monoclinic Mg₂SiGeO₆ in C2/m by PBEsol -> relative permittivity εr (electronic contribution, averaged over directions) 3.654, isotropic average of the lattice thermal conductivity tensor at 300 K 9.130 W/m-K, Tr(κL)/3 at 300 K with zero isotopic mass variance 9.236 W/m-K, n∞ (orientational average) 1.911